Calculated properties

Compound & Method & Remark & Result \\
\hline
CH$_2$C(C)CHO* + O* → CH$_2$C(C)CO* + OH* step on the (10$\bar{1}$5) surface of Ru & harmonic transition-state theory on RPBE//rev-vdW-DF2 & - & log10 of the forward rate constant in site⁻¹ s⁻¹ at 200 °C and unit coverages -8.9; log10 of the forward rate constant in site⁻¹ s⁻¹ at 300 °C and unit coverages -5.1; log10 of the forward rate constant in site⁻¹ s⁻¹ at 400 °C and unit coverages -2.4; log10 k$_b$ (s⁻¹ per site, unit coverages) at 300 °C -0.8 \\
breakdown of Al(CH$_3$)I already adsorbed on molybdenum (110) into AlI* and CH$_3$* & harmonic transition-state theory on RPBE//rev-vdW-DF2 & an adsorbate has partly split; a pose with a barely broken bond is lower; no saddle, as the path falls straight to the products & log₁₀ of the forward rate constant k$_f$ (s⁻¹) at 200 °C 0.2; log₁₀ of the forward rate constant k$_f$ (s⁻¹) at 300 °C 2.2; log₁₀ of the forward rate constant k$_f$ (s⁻¹) at 400 °C 3.6 \\